Gd2B4O9 in P-1 by r²SCAN and HSE06 => highest infrared-active longitudinal optical mode frequency 1430 cm⁻¹
monoclinic InAlSnF6 in Cm by r²SCAN and r²SCAN+rVV10 => highest infrared-active longitudinal optical mode frequency 672 cm⁻¹